{"compound": "bare Co(0001)", "system": "surface Co atom (bonded to 9 Co, and to O of the adsorbate; 0.2 Å above the adsorbate-free surface's top heavy atom) beside intact adsorbed EtOH, coverage 1.19 per nm²", "method": "RPBE ΔSCF on r2SCAN+rVV10 geometries", "remark": "its calibration, in a metal, may not carry over; about the mean of a spin-split line", "core-level Co 2p3/2 binding energy (from the Fermi level, calibrated to one measured line) [eV]": 778.15}
{"compound": "(111)-oriented CoSi₂ with a bare surface ending in the atomic planes Si, Co, Si", "system": "surface Co atom (bonded to H and 7 Si; 0.6 Å below the adsorbate-free surface's top heavy atom) beside reacted H2Se (split into HSe (on Co and Si) and H (on Co)), surface concentration Γ = 0.91 nm⁻²", "method": "PBEsol ΔSCF on r2SCAN+rVV10 geometries", "remark": "its lab check passed, but had no case like this; its calibration, in a metal, may not carry over; other products may be lower", "core-level Co 2p3/2 binding energy (from the Fermi level, calibrated to one measured line) [eV]": 778.60}
{"compound": "bare RuAl (110) substrate", "system": "Co atom (in C10H9Co2O4; bonded to 4 C and Co, and to 2 Al and 2 Ru of the surface) of reacted dicobalt hexacarbonyl tert-butylacetylene (split into C10H9Co2O4 (on Al and Ru), 2 × CO (on Ru) and H (on Ru)), surface concentration Γ = 1.00 nm⁻²", "method": "PBEsol ΔSCF on r2SCAN+rVV10 geometries", "remark": "its lab check passed, but had no case like this; its calibration, in a metal, may not carry over; other products may be lower; less sure for a transition metal in a compound", "core-level Co 2p3/2 binding energy (from the Fermi level, calibrated to one measured line) [eV]": 779.04}